Computed values

1. monoclinic HfO2(010) between Mo(110) electrodes with 5.6 more O per nm², added Mg atom (bonded to 7 O at 2.02 to 2.48 Å; 3.2 Å into the monoclinic HfO2(010) from the electrode's outer plane) at Mg on Hf's site (3.2 Å into the monoclinic HfO2(010) from the electrode's outer plane) in a stack: r2SCAN ΔSCF (remark: atoms' shifts narrowly missed their lab check; one small model of the interface; the oxide's binding energies are probably too high) Mg 2p XPS peak position in binding energy (EF = 0, calibrated to one measured peak) 49.84 eV